Computed values

## monoclinic PdSeS in P21/c, no. 14
PBEsol results
frequency of the lowest Γ-point optical mode (negative values denote imaginary frequencies): 17.33 1/cm

## rhombohedral Al2CO in R3m, no. 160
PBEsol results
frequency of the lowest Γ-point optical mode (negative values denote imaginary frequencies): 185.8 1/cm